{"formula": "scandium gallium aluminum oxide ScGa2AlO6", "sg": "R3, no. 146", "case": "V_Ga^{0} defect (site 1 of 2), 40-atom cell", "xc": "PBE", "avg. 1NN radial relaxation around the defect (+ outward, − inward) [Å]": 0.190, "maximum host-atom displacement [Å]": 0.405}
{"formula": "Sn2Si3C4Ge", "sg": "Cm, no. 8", "xc": "PBEsol", "density of electronic states g(E) within roughly 0.4 eV on either side of the Fermi level [states/eV per atom]": 0.111}
{"formula": "In3Al3SbP2As3", "sg": "P31m", "xc": "HSE06@PBE", "calculated VBM–CBM gap [eV]": 1.48}
{"formula": "tin silicide Sn3Si4", "sg": "R3m, no. 160", "xc": "vdW-DF2", "remark": "doubtful", "density of electronic states g(E) within roughly 0.4 eV on either side of the Fermi level [states/eV per atom]": 0.156}
{"formula": "HfZrSi2O8", "sg": "I-4", "case": "neutral Si vacancy (site 1 of 2), 24-atom cell", "xc": "PBE", "avg. 1NN radial relaxation around the defect (+ outward, − inward) [Å]": 0.211, "maximum host-atom displacement [Å]": 0.222}
{"formula": "Ni-Cu-Al compound NiCuAl2", "sg": "P4/mmm, no. 123", "xc": "PBE", "elastic stiffness coefficient c33 [GPa]": 167.2, "elastic stiffness coefficient c44 [GPa]": 105.7, "isotropic Poisson ratio (VRH)": 0.306, "v_L (polycrystal) [km/s]": 6.165, "S-wave velocity of the polycrystalline material [km/s]": 3.259, "elastic Debye temperature θ_D [K]": 464.6}
{"formula": "HInO2", "sg": "Pmn2_1, no. 31", "case": "(100) face, 10.0 Å film", "xc": "PBE0@PBE", "valence band maximum below the vacuum level [eV]": 8.16}
{"formula": "HfTiO4", "sg": "I-4m2", "case": "(100) surface, 9.7 Å film", "xc": "LDA", "conduction band minimum below the vacuum level [eV]": 4.27}